Calculated properties

Q: What does r2SCAN meta-GGA give for rhombohedral Sn2Re3W5Ta10 in R-3m, #166?
A: The computed energy band gap is 0.00 eV.

Task: estimate the r2SCAN+rVV10 result for trigonal ordered Rb0.5K1.5PtC2 in P3m1, #156.
Answer: computed energy band gap 1.09 eV

Q: What does DD-r2SCANH with spin-orbit coupling give for rhombohedral ScCu3S3 in R-3, #148?
A: The computed energy band gap is 1.92 eV.
As measured, ScCu3S3 (trigonal, P-3) has a band gap of 1.86 eV (thermal gap from conductivity).

Task: estimate the HSEsol result for tetragonal MgCu2SiTe4 in I-42m, #121.
Answer: computed energy band gap 1.63 eV

Q: What does r2SCAN+U give for hexagonal nickel oxide (NiO) in P63/mmc, #194?
A: The computed energy band gap is 3.37 eV.
Experiment gives NiO (rock-salt, Fm-3m) a band gap of 4.0 eV (approximate, gap for the d states).

Q: What does DD-RSH-CAM with spin-orbit coupling give for rhombohedral ordered BaHf0.25Ti0.75O3 in R3m, #160?
A: The computed energy band gap is 5.28 eV.

Q: What does r2SCAN+rVV10 give for tetragonal Mn4NaAsTe3 in P4mm, #99?
A: The computed energy band gap is 1.11 eV.

Task: estimate the HSE06 hybrid DFT result for orthorhombic Ca2BaF6 in Immm, #71.
Answer: computed energy band gap 8.92 eV

Q: What does HSE06 hybrid DFT give for Tl2CdTe4 in I-4?
A: The computed energy band gap is 0.71 eV.

Q: What does PBE+U give for NiReF6 in R-3?
A: The computed energy band gap is 1.69 eV.

Task: estimate the GGA-PBE result for orthorhombic MnCrAs2 in Pmn21, #31.
Answer: computed energy band gap 0.00 eV

Task: estimate the GGA-PBEsol result for monoclinic YCI in C2/m, #12.
Answer: computed energy band gap 0.00 eV
In experiments on it, the band gap is 0 eV (a metal, no gap).

Q: What does HSE06 hybrid DFT give for rhombohedral PtGeTe3 in R3m, #160?
A: The computed energy band gap is 0.00 eV.

Q: What does GGA-PBEsol give for hexagonal ZnBaSi in P-6m2, #187?
A: The computed energy band gap is 0.00 eV.

Task: estimate the GW (G0W0 from r2SCAN) result for GeSi2O6 in I-42d (start: r²SCAN).
Answer: computed energy band gap 9.08 eV

Task: estimate the r2SCAN+D4 result for trigonal TiSbTe2 in P-3m1, #164.
Answer: computed energy band gap 0.00 eV